First-principles data

4H-SiC crystal grown in hydrogen (10^0 bar, 1550 °C, anion share 1) with Al incorporated at 10^19.5 cm⁻³ by VASP (PBEsol) (remark: hydrogen from H2 or its compound with the anion, whichever gives it the lower chemical potential) → log10 of the holes per cm³ 18.75, acceptor level 0.160 eV, supersaturation -0.400 eV
as-grown Ge:Ga (Ga concentration 10^19 cm⁻³, growth at 1200 °C) by our DFT code (r2SCAN) → log10 of the holes per cm³ 19.01, acceptor level 0.00847 eV, supersaturation -1.30 eV
WS2 grown at 650 °C and anion share 0.3 with Ta and Cl doping concentrations of 10^18 and 10^19.3 cm⁻³ by our DFT code (r2SCAN) → log10 of the holes per cm³ 0.6819, supersaturation 0.972 eV
SnS:Na ([Na] = 10^18.6 cm⁻³, growth temperature 400 °C, anion share 0.9) by VASP (PBEsol with hybrid band edges) → log10 of the holes per cm³ 18.83, acceptor level 0.00140 eV, supersaturation -0.367 eV
SnSe, doped with 10^19.25 cm⁻³ Na, grown at 550 °C with anion share 1 by VASP (PBEsol with hybrid band edges) → log10 of the holes per cm³ 19.44, acceptor level 0.00163 eV, log10 of the compensating charge per cm³ 14.75, supersaturation -0.303 eV
as-grown Si:Ga (Ga concentration 10^20.3 cm⁻³, growth at 1200 °C) by VASP (PBEsol with hybrid band edges) → log10 of the holes per cm³ 20.30, acceptor level 0.0431 eV, supersaturation 0.156 eV
GaSb:Zn ([Zn] = 10^20.18 cm⁻³, growth temperature 700 °C, anion share 0.6) by HSE (33% exact exchange) defect energies in mass action → log10 of the holes per cm³ 20.18, supersaturation -0.246 eV
GaAs:Be ([Be] = 10^18.3 cm⁻³, growth temperature 600 °C, anion share 0.5) by our DFT code (r2SCAN) → log10 of the holes per cm³ 18.30, supersaturation -0.790 eV